Computed values

With rev-vdW-DF2, we obtain for NH3 adsorbed on Si-terminated C49-TiSi2(021) (axes a < c < b) a change in zero-point energy upon adsorption of 0.11 eV, a q_Bader(ads) of 0.02 e, a Δφ on adsorption at 1.36 nm² per adsorbate of -0.51 eV and a maximum harmonic vibrational wavenumber of the adsorbate of 3419 1/cm.
Calculations on an O vacancy (charge +1; the missing O was bonded to 3 Ga; nearest metals Ga at 1.2 Å, Ga at 1.8 Å, Ga at 3.3 Å, Ga at 3.6 Å and Ga at 3.6 Å) in amorphous indium gallium oxide with an atomic In:Ga ratio of 1:5 with LAK on r2SCAN geometries (remark: not checked against measurements; a learned potential made the glass; this form is never the stable one in HSE06) yield a square root of the second central moment of the full EPR spectrum due to In, Ga and H hyperfine interactions of 82.5 mT, an RMS field spread σB of the whole In, Ga and H EPR hyperfine pattern about its center of gravity (largest single-nucleus contribution excluded) of 49.3 mT and a PR_spin (fraction of cell, ≈180 atoms) of 0.043.
Calculations on gaseous ZnEt2(SMe2) (name: (dimethyl sulfide)diethylzinc) with ωB97M-V//ωB97X-D3(BJ) yield a change in cation energy upon geometry optimization from the neutral structure of -0.85 eV.
With HSE, we obtain for HfO2 (polar orthorhombic, Pca2_1) co-doped with Y on 6.25% and Sc on 6.25% of cation sites, with charge-compensating vacancies on 3.12% of the O sublattice (zero pressure, one Hf28Y2Sc2O62 SQS) a mean strain-clamped static permittivity, electronic plus ionic of 20.9, a static relative permittivity εr along the long axis a at constant strain of 18.5, an ε22^S (static) of 21.3 and a clamped static relative permittivity along the polar axis c of 22.9.
Calculations on the initial uptake of bis(ethylcyclopentadienyl)ruthenium after the inhibitor butylamine (100 Pa; a layer with a one-molecule gap in each cell wherever it stays) on bare Ru(0001) vs. methylated a-SiO2 as a SiOCH model (2.8 nm⁻² Si-CH3, 1.4 nm⁻² OH) (precursor partial pressure 10 Pa) with transition-state theory on rev-vdW-DF2//r2SCAN+rVV10 (no better than guessing on published processes) (remark: this method missed its lab check on sticking probabilities; first steps on ideal surfaces, not a film's selectivity; one patch of a glass that a learned potential made; the limits are for a further step that takes 1 s or no time; the slab may have a lower form; this approach missed its lab check on selectivity; uptake on Ru(0001) may be too high; uptake on SiOCH may be too high) yield a lower bound on the orders of magnitude by which uptake is faster on Ru(0001) than on SiOCH at 150 °C of 19.1 and an upper limit of the common logarithm of the uptake rate on Ru(0001) divided by that on SiOCH, 150 °C of 22.0.
With rev-vdW-DF2, we obtain for an adlayer of acac on Mo(110) (1.12 nm² cell, acac: acetylacetonate) (remark: a forced packing, past saturation) an eΦ at an adsorbate coverage of 4.5 per nm² of 3.83 eV and an adsorbate Bader charge, averaged over the adlayer, at 4.5 adsorbates/nm² of -1.39 e.
Calculations on a C atom (in C6H6N; bonded to N and 2 C) of the adsorbed product of the step OH* + aniline → NHPh* + H2O on hydroxylated (111)-oriented MgO slab with 13.1 bridged OH groups per nm² (coverage = 1.09/nm2) with r2SCAN+rVV10 (remark: the product may have lower forms) yield a length of the C–N bond of 1.38 Å, a bond length d(C-C) of 1.42 Å and a vertical distance above the highest heavy atom of the adsorbate-free surface of 1.8 Å.
With ωB97M-V/C-PCM//B3LYP-D4 with no outer waters and a literature proton hydration energy, we obtain for the addition of H2O to [Si(C6H4O2)2(OH)]⁻ with loss of H⁺ to form [Si(C6H4O2)2(OH)2]²⁻ in aqueous media (ligand, in any protonation state: catecholate) (remark: the same calculation in ωB97M-V/SMD missed its lab check) an ionisation constant pKa at 25 °C of 16.6.
Calculations on a bilayer of WSSe (S-W-Se from the bottom) on MoSSe (S-Mo-Se from the bottom) in AbA CbC stacking (sites labeled bottom to top, uppercase for anions and lowercase for cations, strained to the same lattice parameter) with HSE06 on r2SCAN+rVV10 geometries (remark: not checked against measurements) yield an E_VBM(Γ) − E_vac (top side) of -4.868 eV, a contribution of layer 1 from the bottom to the valence band maximum of 78 %, a contribution of layer 2 from the bottom to the valence band maximum of 22 %, a conduction band edge at K with respect to the vacuum level above the slab of -3.260 eV, a contribution of layer 1 from the bottom to the conduction band minimum of 0.00 % and a contribution of layer 2 from the bottom to the conduction band minimum of 100 %.
With PBE0-D3(BJ) on r2SCAN+rVV10 geometries, we obtain for the reaction Si-N + NH3 → Si-NH2 + H-N of one molecule with one Si-N bond in hydrogenated amorphous silicon nitride (SiN:H) with 20% H (modelled as Si44N62H26) (at one 1.72 Å bond picked as typical, with the attacked Si bonded to 4 N, and the leaving N to 3 Si at angles of 123° and 147° to the bond) (remark: the glass is a bond-switching model; the attacked bond doesn't fully break) a calculated Eg(Γ) at the transition state of 5.71 eV and a calculated Γ-point band gap of the product supercell of 5.58 eV.
With HSE06 on r2SCAN geometries, we obtain for an O atom (bonded to 1 In, 1 Ga and 2 Zn; 3.01 Å from the defect) at interstitial H (charge -1; as H on metal; nearest metals Zn at 1.6 Å, In at 2.3 Å, In at 2.6 Å, Ga at 3.4 Å and In at 3.6 Å) in amorphous 2:2:1 indium-gallium-zinc oxide (remark: such values missed their lab check; a learned potential made the glass; usually not the lowest form at this charge) a ¹⁷O quadrupole coupling constant (C_Q) of 2.36 MHz.
With TASK, we obtain for an O vacancy near the interface of amorphous HfO2 on amorphous Al2O3 (5.1 Å into the amorphous Al2O3 from interface 2, at a site bonded to 3 Al) (remark: one site in one model; a metastable level in HSE06; not converged with the cell's size; the same calculation in HSE06 missed its lab check) a Fermi level above the amorphous HfO2 VBM at which charge states +1 and 0 have equal formation energy of 2.55 eV.
With r²SCAN, we obtain for O2 as a molecular interstitial in an amorphous oxide with cation composition In:Zn = 2:1 (at a site beside a void where it rests at charge 0 as a triplet O2 molecule, with O bonded to Zn at 2.20 Å, and O bonded to Zn at 2.22 Å, Fermi level at the conduction band minimum, against O2 gas) (remark: a learned potential made the glass; not checked against measurements, and a related check on crystals missed; without dispersion; one site in one model; includes a lasting rearrangement of the glass) a formation energy of the defect in the -1 charge state of 0.30 eV.
With DD-PBE0 on HSE06 geometries, we obtain for a Ta dopant on a Hf site (Ta_Hf) in monoclinic hafnium dioxide (charge -1, spin 1, about C1 symmetry, nucleus: Hf with 7 O at 2.06 to 2.25 Å, 3.39 Å from the atom with the most spin) a Voronoi spin population of the atom of 0.015 electrons.
With RPBE, we obtain for the Σ3 asymmetric tilt GB in fcc Ir, (110) plane of one grain facing (114) of the other, tilt axis [1-10] (remark: not checked against measurements) a work of separation of 4.19 J/m².
Calculations on the ligand-exchange channel of the gas-phase In(CH3)3 + SiH3N(CH3)2 reaction leading to In(N(CH3)2)(CH3)2 + SiH3CH3 with ωB97X-D3(BJ) yield a molar reaction entropy ΔrS at T = 298 K and p = 1 bar of -31.2 J/(mol K) and a zero-point energy difference (products minus reactants) of 1.7 kJ mol⁻¹.
Calculations on an In atom (bonded to 6 O at 2.11 to 2.41 Å) in amorphous 4:2:3 indium-gallium-zinc oxide (pristine, quenched model 6) with r2SCAN with semicore states (remark: such values missed their lab check, which had only other elements; a learned potential made the glass) yield a ¹¹⁵In nuclear quadrupole coupling constant (C_Q) of 239 MHz.
Calculations on the aqueous cleavage of the Si-Br bond of SiH2(SiH3)-Br (a cluster model of silicon after a halogen's etch) by OH⁻ (3 further explicit waters, etchant at 1 mol/L, direct path with no adduct) with LC-ωPBE-D3(BJ)/SMD//B3LYP-D4 (remark: this method missed its lab check; the change with temperature is unreliable; rough, as its top isn't a saddle) yield a per-bond log10 TST rate (rate in s⁻¹) for 1 M etchant at T = 80 °C of 6.7.
With ωB97M-V//ωB97X-D3(BJ), we obtain for the reaction NiCl2(C2H4)(g) + e⁻ → NiCl2⁺(g) + C2H4(g) + 2e⁻ (remark: not checked against measurements; a ground state's spin is unsure; spin-contaminated) a thermodynamic energy threshold E_thr at 0 K of 11.98 eV.
Calculations on a free-standing (001) film of 4 cation layers cut from monoclinic (P21/c) ZrO2 (bare) with LDA on r2SCAN+rVV10 geometries (remark: not checked against measurements) yield a surface energy per unit area (mean of both faces) of 1.81 J/m², an excess energy over the monoclinic bulk crystal (space group P21/c) of 759.8 meV per cation and an absolute electrostatic potential energy difference between the vacuum regions on either side of the slab of 0.00 eV.
With r2SCAN+rVV10, we obtain for polar Pca2₁ HfO2 containing Al on 6.25% of cation sites together with compensating O-site vacancies on 1.56% of O sites ((001) epitaxial film, biaxial strain of -2%, alloy modelled by one Hf30Al2O63 SQS, spatially uniform switching where the spacer layers turn polar and the polar layers turn into spacers) an average relative displacement of anions and cations on polarization reversal of 0.514 Å and an effective charge per anion over the polarisation reversal path of -2.02 e.
Calculations on an O atom (in C9H21O6Ti; bonded to 2 O) of the adsorbed product of the step O-Ti(OiPr)3* + O3 → O-Ti(OiPr)2(OCMe2-OOOH)* (earlier: Ti(OiPr)4 binds at O-H and loses OiPr as iPrOH) on hydroxylated anatase TiO2(001), with 4.7 terminal OH per nm² (coverage 0.78 per nm²) with PBEsol ΔSCF on r2SCAN+rVV10 geometries (remark: not checked against measurements; the real surface's full reconstruction is left out; the product may have lower forms; less sure, as electrons probably drifted into a level that the hole pulls down) yield a core-level O 1s binding-energy shift (relative to O bonded to 2 O in gaseous O3) of -7.42 eV.
Calculations on gaseous AlCl2(OtBu) (name: (tert-butoxo)dichloroaluminium) with ωB97X-D3(BJ) yield a q_Hirshfeld(Al) of 0.59 e, a partial charge per Cl atom (Hirshfeld) of -0.20 e and a net Hirshfeld charge on the OtBu ligand of -0.19 e.
With ωB97M-V//ωB97X-D3(BJ), we obtain for the gas-phase dissociation HfMeF3⁺ → HfF3 + CH3⁺ (remark: not checked against measurements) a 0 K dissociation energy of 3.20 eV.